| formula | method | remark | ΔrH(298 K) [kJ mol⁻¹] |
|---|---|---|---|
| gas-phase reaction Si(CH3)3(N(C(CH3)(NCH3))(CH3)) → Si(CH2)(CH3)(N(C(CH3)(NCH3))(CH3)) + CH4 | r2SCAN-D4//PBE0-D3(BJ) | not checked against measurements | 166.0 |
| protolytic elimination of HCl from SiCl(CH3)3 + CH3OH to form Si(CH3)3(OCH3) in the gas phase | CCSD(T)//ωB97X-D3(BJ) | - | 2.2 |